Compound & Space group & Functional & Remark & Result \\
\hline
Fe3Ni3Pd2 & Cmmm & PBEsol & - & average distance between Ni and its 12 nearest neighbours 2.562 Å \\
Fe3Pt6Mn2Ni & C2/m & r²SCAN & not the ground state & average distance between Ni and its 12 nearest neighbours 2.701 Å; average distance between Mn and its 12 nearest neighbours 2.735 Å \\